First-principles data

## tetragonal ordered Mg0.5Cd0.25Zn0.25O in #123, -3% biaxial strain in the (001) plane
DFT-LDA results
strain energy: 20.43 meV atom⁻¹
average in-plane normal stress (+ tensile, − compressive): -11.13 GPa

## monoclinic Rb4Pd3Ni3S8 in #5, +2% biaxial strain in the (001) plane, other dimensions held
GGA-PBE results
strain energy: 2.675 meV atom⁻¹
average in-plane normal stress (+ tensile, − compressive): 0.818 GPa